Computed values

[DFT-HSE06] Sn2Zn2Rb3Cs (space group Pm), Al dopant on a Zn site (Al(Zn)), 1 out of 8 (remark: doubtful: it includes the strain energy of another functional's geometry): ΔE_sub = 0.64 eV
[DFT-HSE06] Ca5Ga2Al (space group Fmmm), In substituting for Ga, 1 in 8: ΔE_sub = 0.17 eV
[SOGGA11] weberite-type InAg2MgF7, Al dopant on an In site (Al(In)), 1 out of 4 (remark: doubtful: it includes the strain energy of another functional's geometry): ΔE_sub = -3.59 eV
[SOGGA] CdSrRb2As2 (space group P-4m2), In dopant on a Cd site (In(Cd)), 1 out of 4 (remark: doubtful: it includes the strain energy of another functional's geometry): ΔE_sub = 0.29 eV
[DFT-PBEsol] Ga2Hf5Sb (space group Fmmm), Sn dopant on a Sb site (Sn(Sb)), 1 out of 4: ΔE_sub = 0.49 eV
[DFT-r2SCAN] As2Se3 (space group C2/m), Mn dopant on an As site (Mn(As)) (6-fold site), 1 out of 12 (remark: doubtful: it includes the strain energy of another functional's geometry): ΔE_sub = -1.52 eV
[DFT (LDA)] TiSn2O4 (space group P42/mbc), Ir dopant on a Sn site (Ir(Sn)), 1 out of 8 (remark: doubtful: it includes the strain energy of another functional's geometry): ΔE_sub = 4.60 eV
[PET-OMat-S (machine-learned potential)] Nb3Te4 (space group P63/m), Na dopant on a Nb site (Na(Nb)), 1 out of 18: ΔE_sub = 0.84 eV
[DFT-r2SCAN] Sc3SiC (space group Pm-3m), In dopant on a Si site (In(Si)), 1 out of 7: ΔE_sub = -0.23 eV
[DFT-HSE06] CdCN2 (space group R-3m), Pb dopant on a Cd site (Pb(Cd)), 1 out of 13 (remark: doubtful: it includes the strain energy of another functional's geometry): ΔE_sub = 0.62 eV
[r2SCAN+SOC] Zr3O (space group P6322), Pb dopant on a Zr site (Pb(Zr)), 1 out of 18 (remark: doubtful: it includes the strain energy of another functional's geometry): ΔE_sub = 0.95 eV
[DFT-PBEsol] In3Hf2Mg (space group Cmmm), Li dopant on a Mg site (Li(Mg)), 1 out of 6: ΔE_sub = -0.15 eV
[DFT-HSE06] chalcopyrite AlCuS2, Cr dopant on a Cu site (Cr(Cu)), 1 out of 10: ΔE_sub = 0.17 eV
[BEEF-vdW] Zn7Pd (space group Fm-3m), Mg dopant on a Zn site (Mg(Zn)) (next to 12 Zn), 1 out of 28 (remark: doubtful: it includes the strain energy of another functional's geometry): ΔE_sub = -0.10 eV
[DFT-r2SCAN] Pd2Si (space group P31m), Ca substituting for Pd (4-fold site), 1 in 18: ΔE_sub = 1.81 eV
[DFT-PBEsol] CoTi4Zr (space group P4/mmm), Ta dopant on a Zr site (Ta(Zr)), 1 out of 4: ΔE_sub = 0.31 eV
[HSE06+D3(BJ)] ZrHf3SSe7 (space group P3m1), Te dopant on a Se site (Te(Se)) (site 7 of 7), 1 out of 21 (remark: doubtful: it includes the strain energy of another functional's geometry): ΔE_sub = 0.95 eV
[rev-vdW-DF2] TaMoS4 (space group P-6m2), As substituting for S (next to 3 Mo), 1 in 16: ΔE_sub = 1.94 eV
[DFT-HSE06] Ag2ZnAsS4 (space group I-4), Si substituting for As, 1 in 4 (remark: doubtful: it includes the strain energy of another functional's geometry): ΔE_sub = -3.30 eV
[MACE-MPA-0 (machine-learned potential)] PtIr (space group P4/nmm), Cu dopant on an Ir site (Cu(Ir)), 1 out of 16: ΔE_sub = 0.18 eV
[DFT-PBEsol] WCaO4 (space group C2/c), Ba dopant on a Ca site (Ba(Ca)), 1 out of 4 (remark: doubtful: it relaxed to a cell whose proportions differ from the given one's by over 8%): ΔE_sub = 0.59 eV
[DFT-PBEsol] Sc4PSe2S (space group P2/m), I dopant on a S site (I(S)), 1 out of 4: ΔE_sub = 3.05 eV
[r2SCAN+rVV10] Ca2MnPd3As4 (space group P-4m2), Zr substituting for Ca, 1 in 8 (remark: doubtful: it includes the strain energy of another functional's geometry): ΔE_sub = 1.25 eV
[WC] KCuO (space group I4/mmm), Rb substituting for K, 1 in 12: ΔE_sub = 0.10 eV
[optB88-vdW] IrNi3La2Ge4 (space group Cmm2), In dopant on a Ge site (In(Ge)) (next to 2 Ir and 2 Ni), 1 out of 12 (remark: doubtful: it includes the strain energy of another functional's geometry): ΔE_sub = 0.85 eV
[r2SCAN+D4] Sb2SeTe2 (space group P-1), As dopant on a Se site (As(Se)) (6-fold site), 1 out of 6 (remark: doubtful: it includes the strain energy of another functional's geometry): ΔE_sub = 1.01 eV
[SevenNet-l3i5+D3(BJ) (machine-learned potential)] Sn3HfS7Se (space group Cm), As dopant on a S site (As(S)) (site 5 of 7), 1 out of 14: ΔE_sub = 1.66 eV
[r2SCAN+rVV10] hexagonal Ge2Bi2Te5, As dopant on a Te site (As(Te)) (next to 3 Bi and 3 Ge), 1 out of 20 (remark: doubtful): ΔE_sub = 0.80 eV
[PET-OMat-S (machine-learned potential)] Co8Ta3Ti (space group P-4m2), Sc dopant on a Ta site (Sc(Ta)) (next to 12 Co and 4 Ta), 1 out of 6: ΔE_sub = -0.12 eV
[DFT-PBEsol] Ti4AuZn (space group P4/mmm), Nb substituting for Ti (next to 8 Ti and 4 Zn), 1 in 16: ΔE_sub = 0.46 eV
[DFT-r2SCAN] VCr2Mn (space group I4/mmm), Ni substituting for Mn, 1 in 8 (remark: doubtful: the cells may be in different spin or electronic states, so their differences needn't come from the stated change): ΔE_sub = -5.89 eV
[DFT-PBEsol] SnPd2Ca (space group P63/mmc), Zn dopant on a Sn site (Zn(Sn)), 1 out of 8: ΔE_sub = 0.66 eV